WMoSi4 (P4/mmm), neutral Si-on-Mo antisite defect (Si_Mo), 24-atom host supercell, chemical potentials taken from the elemental phases by WC (remark: doubtful: it includes the strain energy of another functional's geometry) -> formation energy 5.29 eV
Chevrel-phase LaMo6S8, neutral La self-interstitial (La_i), 30-atom host supercell, chemical potentials taken from the elemental phases by DFT (PBEsol) (remark: doubtful: it includes the strain energy of another functional's geometry) -> formation energy -0.53 eV
Ni20B6Sn3 (Fm-3m), neutral Ni vacancy (3-fold site), 29-atom cell, from the pure elements by DFT (PBEsol) -> formation energy 1.59 eV
β-Y2Si2O7 (C2/m), neutral O self-interstitial (O_i), 33-atom host supercell, chemical potentials taken from the elemental phases by revPBE (remark: doubtful: it includes the strain energy of another functional's geometry) -> formation energy 1.66 eV
ZrPtSi2 (Pmc21), neutral Pt-on-Zr antisite, 32-atom cell, from the pure elements by DFT (PBEsol) -> formation energy 0.15 eV
Ge2Si (P3m1), neutral Si vacancy (site 1 of 2), 24-atom cell, Ge-rich by MACE-MPA-0 (machine-learned potential) -> formation energy 1.95 eV
TaNbN2 (P-6), neutral Ta vacancy (V_Ta) (3-fold site), 36-atom host supercell, chemical potentials taken from the elemental phases by DFT (PBEsol) -> formation energy 4.94 eV
Ca3SnSe4 (Pmmm), neutral Sn-on-Se antisite defect (Sn_Se) (site 3 of 3), 32-atom host supercell, chemical potentials taken from the elemental phases by r2SCAN meta-GGA -> formation energy 4.17 eV
Zr2Ti3 (Cm), neutral Zr-on-Ti antisite defect (Zr_Ti) (site 4 of 6), 30-atom host supercell, Ti-rich regime by r2SCAN+rVV10 (remark: doubtful: it includes the strain energy of another functional's geometry) -> formation energy 0.05 eV
Ga7As3Sb4 (P1), neutral interstitial F (F_i), 28-atom host supercell, chemical potentials taken from the elemental phases by PET-MAD-S 1.6+D3(BJ) (machine-learned potential) -> formation energy -2.36 eV
NbWMoSi6 (Fmm2), neutral O interstitial, 27-atom cell, from the pure elements by DFT (PBE) (remark: doubtful: it includes the strain energy of another functional's geometry) -> formation energy 0.82 eV
A15 Mo3Pt, neutral Pt vacancy (V_Pt), 32-atom host supercell, Pt-rich regime by SCAN (remark: doubtful: it includes the strain energy of another functional's geometry) -> formation energy 3.81 eV
Nb3Ir (Pm-3n), neutral interstitial C (C_i), 32-atom host supercell, Nb-rich regime by r2SCAN meta-GGA -> formation energy 1.92 eV
SnGe2Si5 (R3m), neutral Ge-on-Sn antisite, 32-atom cell, from the pure elements by MACE-MPA-0 (machine-learned potential) -> formation energy -0.48 eV
cubic Cs3AlF6 (Fm-3m), neutral Cs vacancy (V_Cs) (6-fold site), 40-atom host supercell, chemical potentials taken from the elemental phases by DFT (PBE) (remark: doubtful: it includes the strain energy of another functional's geometry) -> formation energy 5.29 eV
Pb2ZrTiO6 (Pmm2), neutral Zr-on-Pb antisite defect (Zr_Pb), 30-atom host supercell, chemical potentials taken from the elemental phases by AM05 (remark: doubtful: it includes the strain energy of another functional's geometry) -> formation energy -1.89 eV